First-principles data

We ran MACE-MPA-0+D3(BJ) (machine-learned potential) on indium gallium sulfide (InGaS2) in R3m (+2% (0001) biaxial strain, out-of-plane dimension fixed) (remark: without LO-TO splitting) and found that its maximum zone-center phonon frequency (no LO-TO splitting) is 307 cm⁻¹.

When Ti in P6/mmm (-1.6% biaxial strain in the (11-20) plane) is calculated with MACE-MPA-0 (machine-learned potential) (remark: without LO-TO splitting), the maximum zone-center phonon frequency (no LO-TO splitting) is 189 cm⁻¹.

When TiSiC2 in P3m1 (+2% (0001) biaxial strain) is calculated with DFT (LDA) (remark: without LO-TO splitting), the maximum zone-center phonon frequency (no LO-TO splitting) is 821 cm⁻¹.

We ran DFT-PBE on scandium orthoaluminate perovskite in Pnma (+2.4% (001) biaxial strain) (remark: without LO-TO splitting) and found that its maximum zone-center phonon frequency (no LO-TO splitting) is 663 cm⁻¹.